Calculated properties

a (101)-oriented Y5AgIn4 surface (#123) (10.5 Å thick) was studied in r2SCAN+SOC, where its calculated energy band gap equals 0.00 eV. Within r²SCAN, LuWO4 (#13) is found to have a lattice parameter a of 5.049 Å, a unit cell dimension b of 5.501 Å and a lattice parameter c of 5.142 Å. Within PBEsol+DMFT, Cu substituting for Si (site 2 of 3) in Fe11Si5 (Pm-3m) (1 in 10) is found to have a largest local d moment surviving at long times in the paramagnet of 2.378 Bohr magnetons and a largest instantaneous d-shell moment m_inst of 2.635 Bohr magnetons. Within r²SCAN, Y4PtIn3 (#123) is found to have a lattice parameter a of 3.515 Å, a lattice parameter c of 16.35 Å, a density of 7.358 g cm⁻³, a mean nearest-neighbour distance of 3.171 Å and a closest atom–atom distance of 3.001 Å.